First-principles data

| crystal | case | theory | remark | result |
|---|---|---|---|---|
| otherwise Cl-terminated Si(001)-(2×1) | reaction GeH3Cl(g) → GeH3* + Cl* (dissociative adsorption) at the two atoms of one dimer (bare Si and bare Si), simulation cell of area 2.36 nm² | transition-state theory on HSE06-D3(BJ)//r2SCAN+rVV10 with a ωB97M-V cluster correction | r2SCAN+rVV10 missed its lab check on barriers | log10 of the rate constant of crossing the barrier in s⁻¹ (from the adsorbed state, 400 °C) 10.7; log10 of the rate constant of crossing the barrier in s⁻¹ (from the adsorbed state, 600 °C) 11.1; log10 of the rate constant of crossing the barrier in s⁻¹ (from the adsorbed state, 800 °C) 11.4; log10 of the rate constant of crossing the barrier in s⁻¹ (from the adsorbed state, 1000 °C) 11.6 |
| α-cristobalite SiO2(101) with single silanols (one OH per surface Si) at 4.9 per nm² | reaction O-AlEt2* + NH3 → O-AlEt(NH2)* + C2H6 (co-reactant's ligand exchange; following O-H* + AlEt3 → O-AlEt2* + C2H6; the grafted Al is bonded to one O and one OH of the surface), surface supercell of 1.63 nm² | transition-state theory on rev-vdW-DF2//r2SCAN+rVV10 | r2SCAN+rVV10 missed its lab check on barriers | log10 of the rate constant of crossing the barrier in s⁻¹ (from the adsorbed state, 400 °C) 7.6 |